Calculated properties

Crystal  Space group  System  Theory  Remark  Result
Mo1 Se8 Ti2 W1  Imm2  -  r²SCAN+rVV10  -  density of states within about 0.4 eV of the Fermi level 0.267 states/eV per atom
LaVN2  P31  P substituting for N, 1 in 18  r²SCAN+rVV10  -  substitution energy 1.9 eV
Ti4CuAl3  R3m  -  HSE03  -  calculated band gap 0.0 eV
Cs2 Ni3 S4  P6₃/mmc  point defect Br(S) (site 1 of 2), on 1 of 16 sublattice sites  r²SCAN+rVV10  -  substitution energy 0.8 eV
Bi2 P1 Sn4  R3̄m  point defect Snᵢ⁰, 28-site supercell, all Δμ = 0 relative to the elemental phases  OFR2  doubtful: it includes the strain energy of another functional's geometry  formation energy 0.8 eV
Sr2Pd2Al  Fdd2  (100) surface, 10.2 Å film  r2SCAN  -  mean distance to the nearest neighbour 2.733 Å; distance between the film's outermost nuclei 9.783 Å; shortest distance between two atoms 2.452 Å
Cu1 Ga2 Pd3  C2/c  point defect Au(Cu), on 1 of 4 sublattice sites  r2SCAN  -  lattice constant a 7.338 Å; lattice constant b 13.24 Å; lattice constant c 5.167 Å; mean distance from the doped site to its 12 nearest neighbours 2.763 Å; change in volume per atom 1.913 %
Nb2VMo  F-43m  -  HSEsol  -  density of states within about 0.2 eV of the Fermi level 0.978 states/eV per atom; mean Fermi velocity 5.804 10⁵ m/s
sodium chromate(VI)  I4̄2m  (100) facet, 5.5 Å thick film  r2SCAN  -  ionization potential 6.6 eV
Ba4 Ni1 P12 Pt7  P1̄  -  WC  doubtful: it includes the strain energy of another functional's geometry  energy of mixing from BaPt2P3 and BaNi2P3 in the P21/c structure 12.44 meV/atom
(101) Al5 Co3 Ru2 surface  P4/mmm  11.3 Å thick film  r²SCAN+rVV10  -  surface energy 3.2 J/m²
(112̄0) C4 Nb2 Ti1 W1 surface  R3m  4.6 Å thick film  PBEsol  -  calculated band gap 0.0 eV
Au1 Cu1 Sn3  P1̄  -  HSEsol  -  density of states within about 0.4 eV of the Fermi level 0.370 states/eV per atom
S2 Sn1 Te2 Zr1  -  two-dimensional crystal  HSE12s  doubtful: this k-mesh is coarse for a metal  work function 5.6 eV
Lu2FeS4  Fd-3m  -  HSE06  -  largest spin moment on one atom 3.623 μB
Co1 In1 Rh1 Sc1  F4̄3m  -  r²SCAN-L  -  density of states within about 0.2 eV of the Fermi level 0.308 states/eV per atom; mean Fermi velocity 3.487 10⁵ m/s